Calculated properties

According to DFT-PBEsol, N at the Σ9 (114)[1-10] symmetric tilt grain boundary in fcc Cu (0.92 solute atoms per nm²) (remark: the same calculation in r2SCAN missed its lab check; a lower structure may exist) has a segregation energy at the most favorable segregation site, referenced to the lowest-energy bulk Cu site (negative means segregation is favorable) of -0.54 eV.